Calculated properties

DD-PBE0 gives monoclinic Mg<sub>5</sub>S<sub>3</sub>Se<sub>2</sub> (space group Cm) (biaxially strained by +1.2% in the (001) plane) a calculated band gap of 4.54 eV.

HSE06+D3(BJ) gives monoclinic ZrTiV<sub>2</sub>S<sub>8</sub> (zirconium titanium vanadium sulfide) (space group C2/m) a formation energy of -1.38 eV per atom.

r2SCAN0 gives tetragonal Ga<sub>2</sub>AlAs<sub>3</sub> (gallium aluminum arsenide) (space group I-4m2) (in the unit cell of Ga<sub>2</sub>AlP<sub>3</sub>) a calculated band gap of 2.67 eV.

SCAN+rVV10 gives LiTa2NbO8 (space group Cm) an energy of mixing from LiNb3O8 and LiTa3O8 in the Cm structure of 6.603 meV/atom.

hybrid DFT (HSE06) gives trigonal W<sub>2</sub>MoGeC<sub>4</sub> (space group P3m1) (biaxially strained by -0.5% in the (11-20) plane) a density of states within about 0.2 eV of the Fermi level of 0.330 states/eV per atom, an energy relative to the unstrained cell of 0.414 meV/atom and a mean in-plane stress, positive in tension of -1.498 GPa.

PET-MAD-S 1.6+D3(BJ) (machine-learned potential) predicts that KSnF3 (space group P21/m) has a shear modulus (Hill average) of 12.88 GPa, a Young's modulus (Hill average) of 32.51 GPa, a Poisson's ratio (Hill average) of 0.262, a longitudinal speed of sound in a polycrystal of 3.257 km/s, a transverse speed of sound in a polycrystal of 1.849 km/s and an elastic Debye temperature of 229.6 K.

DFT (PBEsol) gives ZrTi2NbN4 (space group P4/mmm) a lowest optical phonon at the zone centre (negative if imaginary) of 128.7 cm⁻¹.

hybrid DFT (HSE06) predicts that trigonal BaInSb (barium indium antimonide) (space group P3m1) has a calculated smallest direct gap of 0.840 eV and a hole mass (harmonic mean over directions) of 0.211 m_e.

DFT (r2SCAN) predicts that GaAlIn₂NAs₃ (space group Pmm2, no. 25) (remark: without LO-TO splitting) has a highest zone-center phonon frequency of 506 cm⁻¹.

PET-OMat-S (machine-learned potential) predicts that monoclinic Ba<sub>2</sub>Pd<sub>2</sub>Si<sub>3</sub>Ge<sub>3</sub> (space group C2) has a volume of 21.2 Å³ per atom.

SOGGA gives rhombohedral Ta<sub>2</sub>Ti<sub>3</sub>Mn intermetallic (space group R-3m) a formation energy of -0.08 eV per atom.

HISS gives rhombohedral cesium hexafluoroiodate(V) (space group R-3) a calculated smallest direct gap of 5.814 eV.